r²SCAN gives the (110) surface of Mg3Ag7Hg2 [P4/mmm] a specific surface energy of 0.76 J/m².

r²SCAN predicts that the (10-10) face of 6H-A Ba3NiSb2O9 (remark: may be polar) has a specific surface energy of 1.20 J/m².

r²SCAN gives the (1 0 1) face of Ag2CdSiO4 [I-4, no. 82] a specific surface energy of 0.55 J/m².

r2SCAN+rVV10 gives the (2 1 0) face of Pb4Se3S [P4/mmm, no. 123] a specific surface energy of 0.42 J/m².

r²SCAN predicts that the (201) surface of HfTi5N5 [C2/m] has a specific surface energy of 2.09 J/m².

r²SCAN gives the (0 1 0) face of CaNb3O8 [Cm, no. 8] a specific surface energy of 0.75 J/m².

r²SCAN gives the (02-21) face of HgCdSeS [R3m, no. 160] a specific surface energy of 0.39 J/m².

r²SCAN predicts that the (110) surface of chalcopyrite CdSnP2 [I-42d] has a specific surface energy of 0.70 J/m².

r²SCAN predicts that the (1 1 0) face of beta-MgMoO4 has a specific surface energy of 0.32 J/m².

r²SCAN predicts that the (0 1 0) face of Al2TeSe2 [Cc, no. 9] has a specific surface energy of 0.33 J/m².

r2SCAN+rVV10 gives the (1 0 2) face of PbI2Cl2 [C2/c, no. 15] (remark: perhaps lowered by a distortion) a specific surface energy of 0.12 J/m².

r²SCAN gives the (11-20) face of Nd2Fe15Al2 [R-3m, no. 166] a specific surface energy of 1.81 J/m².